First-principles data

Calculations on GaSb (F-43m) with Cd on 3.12% of the Ga sites (5.5×10²⁰ cm⁻³) (periodic array of neutral dopants, at the undoped r2SCAN+rVV10 lattice, no spin-orbit coupling) with r2SCAN meta-GGA (remark: not checked against measurements) yield a calculated undoped host band gap of 0.506 eV. With TASK on r2SCAN geometries, we obtain for MgZnO$_2$ (Pmc2₁) with Sb replacing 3.12% of the Mg atoms, a dopant density of 6.6×10²⁰ cm⁻³ (ordered-alloy model without spin-orbit coupling, periodic arrangement of neutral dopant atoms, undoped bulk r2SCAN cell dimensions) (remark: not checked against measurements) a calculated undoped host band gap of 3.782 eV. Calculations on α-Ga2O3 (R-3c) with Ge on 3.12% of the Ga sites (1.3×10²¹ cm⁻³) (periodic array of neutral dopants, at the undoped r2SCAN lattice, no spin-orbit coupling) with LAK on r2SCAN geometries (remark: not checked against measurements) yield a calculated undoped host band gap of 3.834 eV. Calculations on InGaZnO$_4$ (R3m) containing 3.1×10²¹ cm⁻³ of Br_O defects (6.25% of O sites) (Ga–Zn layer-segregated crystal, periodically repeated neutral dopant, 3m-symmetric site next to 1 Ga and 3 Zn, fixed undoped r2SCAN cell, no spin–orbit coupling) with HSE06 on r2SCAN geometries (remark: not checked against measurements) yield a calculated undoped host band gap of 2.996 eV. With TASK on r2SCAN geometries, we obtain for ZnSe (F-43m) with a substitutional bromine concentration of 1.4×10²¹ cm⁻³ (6.25% of the selenium sublattice) (periodic dopants in charge state q = 0, undoped lattice parameters from r2SCAN, w/o SOC) (remark: not checked against measurements) a calculated undoped host band gap of 2.808 eV. With r2SCAN meta-GGA, we obtain for InAlP2 (P-4m2) with Si on 3.12% of the In sites (3.4×10²⁰ cm⁻³) (ordered alloy, periodic array of neutral dopants, at the undoped r2SCAN lattice, no spin-orbit coupling) (remark: not checked against measurements) a calculated undoped host band gap of 1.919 eV.